Simulation summary

crystal	space group	case	method	result
InGaZnO4	P2/m	fluorine–fluorine defect pair (F_i–F_O), Ga and Zn ordered in rows, charge +1, spin 1/2, on the O site with 2 Ga and 2 Zn at a mean 1.99 Å, about C1 symmetry, nucleus: Zn with 5 O at 1.96 to 2.13 Å, 2.13 Å from the atom with the most spin	HSE06	CQ(⁶⁷Zn) -12.3 MHz; asymmetry of the EFG tensor 0.51; Voronoi spin population of the atom -0.003 electrons; site-projected net spin of s character (PAW sphere) -0.006 electrons; spin-up minus spin-down p occupation in the atom's PAW sphere -0.006 electrons; d-orbital spin population in the atom's PAW sphere 0.010 electrons
ZnO	-	vacancy–magnesium defect pair (Vac_Zn–Mg_Zn), charge 0, spin 1, about C1 symmetry, nucleus: Zn with 4 O at 1.94 to 2.01 Å, 5.31 Å from the atom with the most spin	DD-PBE0 on HSE06 geometries	CQ(⁶⁷Zn) 17.2 MHz; Voronoi spin population of the atom 0.005 electrons